First-principles data

| formula | symmetry | case | functional | remark | result |
|---|---|---|---|---|---|
| monoclinic HfO2 | P21/c | Nb on Hf's site next to a vacancy of Hf, charge -3, atom: O with 2 Hf at 1.93 to 2.00 Å, 2.1 Å from the defect | r2SCAN meta-GGA | - | Bader charge of O (ground state) -1.20 e; change in the Bader charge of O (from the perfect crystal) 0.09 e |
| bare Ge(100) in the p(2×2) buckled-dimer reconstruction | - | O atom (bonded to Mo) of intact adsorbed MoOCl4, coverage 0.78 per nm² | r²SCAN on r²SCAN+rVV10 geometries | at best metastable, as a reacted form is lower | Bader charge of O (ground state) -0.69 e |
| monoclinic ZrO2 | P21/c | C on O's site next to Ti on Zr's site, charge +2, on the O site with 3 Zr at 2.05 to 2.16 Å | r2SCAN meta-GGA | - | Bader charge of O (one atom 3.5 Å from the defect's centre) -1.36 e; Bader charge of Zr (one atom 4.1 Å from the defect's centre) 2.67 e; Bader charge of O (one atom 4.2 Å from the defect's centre) -1.35 e |
| MgO (magnesium oxide) | No. 225 | substitutional Co on the Mg site, charge +1, atom: O with 1 Co at 1.99 Å and 5 Mg at 2.10 to 2.25 Å, 2.0 Å from the defect | r2SCAN meta-GGA | the ground state's spin is unsure | Bader charge of O (ground state) -1.49 e; change in the Bader charge of O (from the perfect crystal) 0.18 e |
| Si(100)-(2×1) with two Br atoms per dimer, one at each end | - | O atom (in Cl2MoO2; bonded to Mo, and to Si of the surface) of reacted MoO2Cl2 (turned into BrCl2MoO2 (with Br from the slab, on Si)), coverage 0.85 per nm² | r²SCAN on r²SCAN+rVV10 geometries | other products may be lower | Bader charge of O (ground state) -1.29 e |
| clean wurtzite ZnO(10-10) | - | surface O atom (bonded to 3 Zn, and to Al of the adsorbate; 0.8 Å below the adsorbate-free surface's top heavy atom) beside the adsorbed product of the step AlMe2* → AlMe* + Me* (earlier: AlMe3 monomer dissociates at its bond to Me), coverage 0.75 per nm² | r²SCAN on r²SCAN+rVV10 geometries | the product may have lower forms | Bader charge of O (ground state) -1.40 e; Bader charge of O (with the core hole, counting its charge) -0.88 e |
| bare (010) β-Ga2O3 | - | surface O atom (bonded to 2 Ga, and to Ti of the adsorbate; 0.1 Å above the adsorbate-free surface's top heavy atom) beside the adsorbed product of the step TiCl4 → TiCl3* + Cl*, coverage 0.73 per nm² | r²SCAN on r²SCAN+rVV10 geometries | the surface is metastable, as it has a lower form; the product may have lower forms | Bader charge of O (ground state) -1.22 e; Bader charge of O (with the core hole, counting its charge) -0.78 e |
| hydroxylated hexagonal La2O3(0001), with 10.0 OH per nm² | - | surface O atom (bonded to 3 La, and to Hf of the adsorbate; 0.3 Å below the adsorbate-free surface's top heavy atom) beside the adsorbed product of the step O-H* + O-Hf(C5H5)(NMe2)2* → (O)2Hf(C5H5)(NMe2)* + HNMe2 (earlier: HfCp(NMe2)3 binds at O-H and loses NMe2 as HNMe2), coverage 0.83 per nm² | r²SCAN on r²SCAN+rVV10 geometries | one of several forms of this termination; the surface is metastable, as it has a lower form; the product may have lower forms; a little less sure, as it converged slowly | Bader charge of O (with the core hole, counting its charge) -0.79 e |
| Ru(0001) surface with a 1/4 ML p(2×2) oxygen adlayer in hcp hollow sites | - | O atom (in C12H9Co2O6; bonded to C; O-C 1.14 Å; one of 2 alike) of reacted dicobalt hexacarbonyl tert-butylacetylene (split into C12H9Co2O6 (on O and Ru) and H (on Ru)), coverage 0.57 per nm² | r²SCAN on r²SCAN+rVV10 geometries | other products may be lower | Bader charge of O (ground state) -1.14 e; Bader charge of O (with the core hole, counting its charge) -0.71 e; adsorbate's gain of Bader electrons with the core hole (which overstates the charge transfer) 0.86 |
| amorphous SiO2 bearing 4.1 OH groups per square nanometer | - | O atom (in C2H7O3Si; bonded to C and Si; accepting an H bond from O) of the adsorbed product of the step O-Si(OMe)3* + H2O → O-Si(OH)(OMe)2* + MeOH (earlier: Si(OMe)4 binds at O-H and loses OMe as MeOH), coverage 0.69 per nm² | r²SCAN on r²SCAN+rVV10 geometries | one small patch, and a learned potential made the glass; the surface is metastable, as it has a lower form; the product may have lower forms | Bader charge of O (ground state) -1.38 e; Bader charge of O (with the core hole, counting its charge) -0.78 e; adsorbate's gain of Bader electrons with the core hole (which overstates the charge transfer) 0.11 |
| ZrSiO4 (zirconium silicate) | No. 141 | P–P complex (P_{Si}–P_{Si}), charge 0, atom: O with 1 P at 1.55 Å and 2 Zr at 2.21 to 2.37 Å, 1.5 Å from the defect | r2SCAN meta-GGA | - | Bader charge of O (ground state) -1.49 e; change in the Bader charge of O (from the perfect crystal) -0.01 e |
| pristine AlN (10-10) facet | - | O atom (in C5H2F5O2; bonded to C, and to Al of the surface; accepting an H bond from O) of reacted hexafluoroacetylacetone (enol) (split into C5H2F5O2 (on Al and N) and F (on Al)), coverage 1.08 per nm² | r²SCAN on r²SCAN+rVV10 geometries | other products may be lower | Bader charge of O (ground state) -1.30 e; Bader charge of O (with the core hole, counting its charge) -0.76 e; adsorbate's gain of Bader electrons with the core hole (which overstates the charge transfer) 0.31 |
| Si2N2O | Cmc21 | Al on Si's site next to O on N's site, charge 0 | r2SCAN meta-GGA | - | Bader charge of O (one atom 0.9 Å from the defect's centre) -1.68 e; Bader charge of O (one atom 2.2 Å from the defect's centre) -1.63 e; Bader charge of N (one atom 2.2 Å from the defect's centre) -2.31 e; Bader charge of N (one atom 2.3 Å from the defect's centre) -2.31 e; Bader charge of Si (mean over 2 atoms 2.3 Å from the defect's centre) 3.15 e; Bader charge of O (one atom 2.8 Å from the defect's centre) -1.64 e |